DFT results

Ba2CaCuF14Ga2 (space group C2/c, #15) by r2SCAN+U => main component V_zz of the EFG tensor at Ba 5.12 ×10²¹ V/m², EFG asymmetry (Ba) 0.31, magnitude of the Ba quadrupole coupling constant 29.2 MHz, frequency of the uppermost Ba NQR line 14.9 MHz, main component V_zz of the EFG tensor at Ca 2.38 ×10²¹ V/m², EFG asymmetry (Ca) 0.85